DFT results

Formula; Space group; Case; Theory; Remark; Electron effective mass m* [m_0]
ordered Si0.5Ge0.5; P3m1; shear strain of +2.25% between the [1-100] and [0001] directions; PBEsol; doubtful: the gap is so narrow that the bands may be inverted; 0.23
Ti2PbSiO8; P3m1; -; LDA; -; 0.73
Al8AsPSb6; Amm2; -; r2SCAN; -; 0.24
Zr2HfGeO8; Cm; -; BLYP; doubtful; 1.10
SnHfPb2O6; P4/mmm; -; PBEsol; -; 0.27
ZnPbO2; P4mm; under uniaxial strain of +2.4% in the [110] direction; LDA; -; 0.70
AlFeLa2O6; R-3; under uniaxial strain of +1.2% in the [1-100] direction; PBEsol; doubtful; 2.03
cubic perovskite TiCaO3; -; -; MS2; -; 0.58
NbScBa2O6; Amm2; lattice parameters set to Sr2ScNbO6 values; PBEsol; doubtful; 0.72
RbInSiO4; P63; -; LDA; -; 0.47
In2Ga6TeSe7; P3m1; -; LDA; -; 0.07
orthorhombic MgSiN2; Pna21; -; PBEsol; -; 0.35
ordered MoS1.75Se0.25; P3m1; at 2 GPa; optB88-vdW; -; 0.60
PbMg2Se2S; Cmc2_1; -; optB88-vdW; -; 0.97
ordered W0.75Mo0.25O3; I4mm; under uniaxial strain of -0.8% in the [001] direction; r2SCAN; doubtful; 0.27
antifluorite Li2Se; Fm-3m; -; vdW-DF-C09; -; 0.38